crystal & system & theory & remark & result \\
\hline
hydroxylated α-Al$_{2}$O$_{3}$(0001) with 15.3 bridging OH/nm² & reaction O-H* + O-InMe2* → (O)2InMe* + CH4 (later ligand exchange; following O-H* + InMe3 → O-InMe2* + CH4; the grafted In is bonded to one O and one OH of the surface), 1.37 nm² surface cell & rev-vdW-DF2//r2SCAN+rVV10 & not checked against measurements & energy of reaction to the separated products -0.41 eV; ΔE$_{rxn}$ (adsorbed products, before desorption) -0.58 eV; energy needed to release the adsorbed product into the gas phase 0.17 eV \\
CH2NCC/NiSi(111) with mixed Ni/Si termination & - & r2SCAN+rVV10//rev-vdW-DF2 & the same calculation in rev-vdW-DF2 missed its lab check & reaction energy to form it from the gases CH$_{4}$, NH$_{3}$ and H$_{2}$ 4.82 eV \\
cubic diamond (C) & fluorine substitutional, q = +2, 1 unpaired spin & DFT-PBEsol & from a small supercell, whose images affect the defect strongly; rough, as a distortion around the defect is nearly unstable; rough, as it relaxed to another structure than r2SCAN's; that move may be an artifact of one k-point & smallest eigenvalue of the on-site force-constant matrix of F 3.7 eV/Å²; on-site force constant of F along the intermediate principal axis 4.1 eV/Å²; on-site spring constant k$_{max}$ of fluorine in the direction of greatest stiffness 7.0 eV/Å² \\
aqueous [Cu(C2H3N3)2(H2O)3]²⁺ & square pyramidal, doublet, ligand bound by 2 ring N, protonated at ring N ×2; ligand, in any protonation state: 1,2,4-triazole & B3LYP-D4/C-PCM with no outer waters & - & shortest bond length from Cu to the ligand's ring N 1.975 Å; longest bond length from Cu to the ligand's ring N 1.983 Å; shortest bond distance between copper and an aqua ligand 2.052 Å; longest Cu–O(aqua) distance 2.261 Å \\